DFT results

Within DFT (PBEsol), (100) cleavage with Sb replacing Fe atoms at the fracture plane in Fe [Im-3m] (3.22 Sb atoms/nm² (1 per 4 primitive surface cells), charge-neutral supercell, cleaved between atomic layers 1.39 Å apart) is found to have a tensile stress across the cleavage plane when rigidly opened by 2.2 Å of 7.80 GPa.